MoSi2-type HfPd2, +2.4% biaxial strain in the (001) plane by GGA-PBE -> a-axis length 3.510 Å, unit-cell edge length c 8.575 Å; vs measured: unstrained HfPd2 (MoSi2 type, I4/mmm): a = 3.4 Å
(0001)-oriented rhombohedral As2Mo2O surface [R-3m, #166], slab thickness = 18.9 Å by GGA-PBEsol -> nearest-neighbor distance averaged over all atoms 2.102 Å, slab thickness between the outermost nuclei 17.40 Å, shortest interatomic distance d_min 1.744 Å
(11-20)-oriented hexagonal lithium antimonide surface [P6_3/mmc, #194], slab thickness = 11.4 Å by HSE06@PBE -> E_vac − E_VBM 4.52 eV; vs measured: Li3Sb (α, Na3As type, P63/mmc): ionisation energy = 3.9 eV (photoemissive threshold)
(110)-oriented CuAu-type BiNa surface, slab thickness = 12.0 Å by r²SCAN (remark: doubtful: it includes the strain energy of another functional's geometry) -> surface energy σ 0.33 J/m²
(001)-oriented rock-salt barium sulfide surface, slab thickness = 9.6 Å by GGA-PBE -> nearest-neighbor distance averaged over all atoms 3.157 Å, slab thickness between the outermost nuclei 6.331 Å, shortest interatomic distance d_min 3.148 Å
(100)-oriented orthorhombic ordered Zr0.5Ti0.5O2 surface [Pmn2_1, #31], slab thickness = 7.8 Å by GGA-PBE -> electron affinity χ 3.49 eV
AuInSe2, neutral Au-on-Se antisite (4-fold site) in a sheet, 36-atom cell by GGA-PBEsol (remark: doubtful) -> electron work function 4.61 eV
TaTe2, sheet by LDA -> electron work function 5.06 eV
(010)-oriented orthorhombic B2FeNi surface [Amm2, #38], slab thickness = 7.1 Å by GGA-PBEsol -> nearest-neighbor distance averaged over all atoms 1.925 Å, slab thickness between the outermost nuclei 5.675 Å, shortest interatomic distance d_min 1.752 Å
BaLaAlO4 [I4mm], neutral Ba vacancy, 35-atom cell by GGA-PBE -> net spin magnetization integrated over the cell 1.996 μ_B, max. atomic spin moment m_s 0.217 μ_B
tetragonal NNbTa [P4/nmm, #129] by PET-MAD-S 1.6 (machine-learned potential) -> bulk modulus 244 GPa
hexagonal silica [P6_322, #182], neutral missing O atom (v_O) (site 2 of 2), 36-atom host supercell, Si-rich regime by GGA-PBEsol (remark: doubtful: it includes the strain energy of another functional's geometry) -> defect formation enthalpy ΔH_f 1.19 eV